First-principles data

Ag3AsS4 [Pmn21], (100) facet, 3.9 Å film / DFT-HSE06 / electron affinity: 3.43 eV
Al2BAs3 [I-4m2], (100) surface, 7.5 Å film / DFT-PBEsol / mean distance to the nearest neighbour: 2.264 Å / distance between the film's outermost nuclei: 6.134 Å / shortest distance between two atoms: 2.037 Å
Ti3GeC [Cmcm] / DFT-PBEsol / volume: 13.5 Å³/atom
Ni2Ge3O8 [C2/m], (110) facet, 4.9 Å film / DFT-r2SCAN / ionization energy: 6.53 eV